DFT results

According to PET-MAD-S 1.6 (machine-learned potential), Mg₂Cd₂Hg₂Te₃S₃ (#5) has a K_0 of 45 GPa.
At the PBE0 level, ordered Al₀.₆In₀.₄As (#44) shows a K_0 of 69 GPa.
According to MACE-MPA-0 (machine-learned potential), LuInNb₂O₈ (#8) has a K_0 of 133 GPa.
According to PET-OMat-S (machine-learned potential), NaAlSnTe₃Se (#1) has a K_0 of 15 GPa.
At the PET-OMat-S (machine-learned potential) level, CdZn3Se3Te (Pmm2) shows a K_0 of 49 GPa.
At the DFT-PBEsol level, RbGaPH (#186) shows a K_0 of 40 GPa.
According to DFT-PBEsol, CuCd₂GaSe₄ (#82) has a K_0 of 60 GPa.
According to MACE-MPA-0 (machine-learned potential), Pt₂CuGa (#47) has a K_0 of 191 GPa.
At the hybrid DFT (HSE06) level, PbSWO6 (P3) shows a K_0 of 39 GPa.
According to DFT (r2SCAN), Ba3Se2Te (P-3m1) has a K_0 of 35 GPa.
At the DFT-PBEsol level, Pd₃PtSi₈ (#221) shows a K_0 of 148 GPa.
At the PET-OMAD-S (machine-learned potential) level, Cd2ZnS2Te (P3m1) shows a K_0 of 54 GPa.
According to PET-OMat-S (machine-learned potential), CsRbAu₂Te₂Se₄ (#5) has a K_0 of 10 GPa.
According to PET-OMAD-S+D3(BJ) (machine-learned potential), LiBeP (R-3m) has a K_0 of 75 GPa.
According to DFT-PBEsol, HfPtPd₂ (#139) has a K_0 of 215 GPa.
At the SG4 level, Na₂Ag₂Br₃I (#123) shows a K_0 of 31 GPa.
According to rVV10, CaMgPCl (#166) has a K_0 of 36 GPa.
At the PET-OMat-S (machine-learned potential) level, VWIrPt (#47) shows a K_0 of 285 GPa.
At the hybrid DFT (HSE06) level, TiCu₅ (#65) shows a K_0 of 130 GPa.
At the PET-OMat-S (machine-learned potential) level, MgNi2P2 (I4/mmm) shows a K_0 of 135 GPa.
At the DFT-PBEsol level, Na₂PdH₆ (#225) shows a K_0 of 24 GPa.
At the DFT-PBEsol level, NiPtCuAl (#47) shows a K_0 of 205 GPa.
At the DFT-PBEsol level, Rh₅Ge₃ (#65) shows a K_0 of 226 GPa.
At the DFT-PBEsol level, LaGa₆Zn (#123) shows a K_0 of 74 GPa.
At the PET-OMat-S (machine-learned potential) level, Sr₃CaRu₄P₄ (#107) shows a K_0 of 36 GPa.
According to Stillinger-Weber (force field), CdHg₃SSe₃ (#6) has a K_0 of 55 GPa.
At the MACE-MPA-0 (machine-learned potential) level, TaMoN2 (Pmm2) shows a K_0 of 418 GPa.
According to DFT-PBEsol, ordered GaSb₀.₂As₀.₈ (#82) has a K_0 of 65 GPa.
At the PET-OMAD-S (machine-learned potential) level, InGa2P3 (Imm2) shows a K_0 of 73 GPa.
According to hybrid DFT (HSE06), KLaSn₂O₆ (#12) has a K_0 of 93 GPa.
At the PET-OMAD-S+D3(BJ) (machine-learned potential) level, Na2ZrCl6 (R-3) shows a K_0 of 17 GPa.
At the DFT-PBEsol level, Nb₂OsNiSn₂ (#122) shows a K_0 of 170 GPa.